Simulation summary

1T-HfS2 (space group P-3m1, trigonal), V_S^{0} center, Hf-rich limit, 27-atom supercell by SevenNet-l3i5+D3(BJ) (machine-learned potential) -> energy of formation 0.6 eV